First-principles data

Within r2SCAN+rVV10//rev-vdW-DF2, hydrogen loss from adsorbed CH3CHCH2N(CH3)CH3 (CH3CHCH2N(CH3)CH3* → CH3CHCHN(CH3)CH3* + H*) on the Ni/Si-terminated NiSi(010) slab with bulk axes b < a < c (remark: not checked against measurements) is found to have a reaction energy (each species adsorbed separately) of 0.12 eV.
Within PBEsol ΔSCF on r2SCAN+rVV10 geometries, a C atom (in C7H12NOZr; bonded to H, 2 C and Zr; one of 5 alike) of the adsorbed product of the step O-Zr(C5H5)(NMe2)2* + H2O → O-Zr(C5H5)(NMe2)(OH)* + HNMe2 (earlier: ZrCp(NMe2)3 binds at O-H and loses NMe2 as HNMe2) on amorphous InGaZnO4 bearing 6.9 OH groups per square nanometer (surface coverage 0.86 nm⁻²) (remark: its lab check passed, but had no case like this; one small patch, and a learned potential made the glass; the surface is metastable, as it has a lower form; the product may have lower forms) is found to have a core-level C 1s binding energy (from the vacuum level of the adsorbate-free surface, calibrated to one measured line) of 289.19 eV.
Within ωB97M-V/SMD//B3LYP-D4, the second transition state in the aqueous cleavage of the Si-Br bond of Si(SiH3)3-Br (a cluster model of silicon after a halogen's etch) by water (2 further explicit waters, in pure water, associative path; at this point: Si-Br breaks and H transfer) is found to have a Si-Br Wiberg bond order (bond to the leaving group) of 0.23, an intrinsic atomic orbital charge on the central Si of 0.37 e and an intrinsic atomic orbital charge on the leaving Br of -0.70 e.
A Ru interstitial in ordered ZnSe0.25S0.75 [P-43m] (ordered phase of the alloy) was studied in r²SCAN (remark: the spin is unsure; a lower state may be missing), where its unpaired electrons (charge +2) equals 0.0, its unpaired electrons (charge +1) equals 1, its unpaired electrons (charge 0) equals 2, its unpaired electrons (charge -1) equals 1, its local moment on the Ru atom (charge +1, in its PAW sphere) equals 0.84 μB and its local moment on the Ru atom (charge 0, in its PAW sphere) equals 1.69 μB.